compound	system	theory	remark	result
6-atom niobium cluster supported on monolayer HfS$_{2}$ in the 1T phase	most stable three-dimensional or standing geometry	r²SCAN+rVV10	-	shortest Nb-Nb distance in the cluster 2.31 Å; d$_{min}$ to surface S 2.36 Å; overall charge state of the cluster from Bader charge analysis 3.08 e; cluster-projected net spin moment, Hirshfeld scheme 0.0 μ_B; cluster–support adhesion energy, E$_{adh}$ (gas-phase cluster fixed in the adsorbed geometry as reference, positive for binding) 10.02 eV
4-atom Nb cluster on TiN(111) terminated by a complete NH layer at the positions of the next N layer	lowest-energy structure lying parallel to the surface	r²SCAN+rVV10	an idealized termination	shortest Nb-Nb distance in the cluster 2.69 Å; d$_{min}$ to surface N 2.00 Å; overall charge state of the cluster from Bader charge analysis 3.93 e; cluster-projected net spin moment, Hirshfeld scheme 1.1 μ_B; cluster–support adhesion energy, E$_{adh}$ (gas-phase cluster fixed in the adsorbed geometry as reference, positive for binding) 12.28 eV
a 4-atom Nb cluster on bare Ge(100), with buckled dimers (p(2×2))	lowest heaped or upright form	r²SCAN+rVV10	may include a change of the surface itself; an atom lies within the surface	shortest Nb-Nb distance in the cluster 2.47 Å; d$_{min}$ to surface Ge 2.48 Å; overall charge state of the cluster from Bader charge analysis 3.16 e; cluster-projected net spin moment, Hirshfeld scheme 0.0 μ_B; cluster–support adhesion energy, E$_{adh}$ (gas-phase cluster fixed in the adsorbed geometry as reference, positive for binding) 14.12 eV